Simulation summary

a mean-field microkinetic model on RPBE//rev-vdW-DF2 (worse than guessing on published processes) run on Rh(100) substrate under thermal ALD cycles of Rh(MeCp)(chd) followed by NH3, doses: 10 Pa for 2 s then 100 Pa for 10 s, with 5 s purges, chd: 1,3-cyclohexadiene (remark: this model missed its lab check; the model has no sink for the precursor's carbon, so any that stays limits growth; saturation is unsure, as dense layers rebuild the surface; no growth of Rh; that may be false, as this functional puts deposition too far uphill) finished: net GPC (Rh, 100 °C) = 0.00 atoms/nm², net GPC (Rh, 200 °C) = 0.00 atoms/nm², net GPC (Rh, 300 °C) = 0.00 atoms/nm², net GPC (Rh, 400 °C) = 0.00 atoms/nm²